{"formula": "hexagonal calcium oxide (CaO)", "sg": "P6_3/mmc, #194", "experiment": "CaO (Fm-3m): Young's modulus 200 GPa (ceramic), Poisson's ratio 0.23, bulk modulus 114 GPa (298 K, crystalline); CaO (lime, Fm-3m): shear modulus 80.59 GPa (298 K), density 3.345 g/cm³ (299 K, X-ray cell volume)", "xc": "r²SCAN", "G-modulus [GPa]": 71.2, "Young's modulus (Y) [GPa]": 177, "Poisson's ratio σ": 0.24, "crystal density [g/cc]": 3.38, "bulk modulus B [GPa]": 115, "universal elastic anisotropy index": 0.19}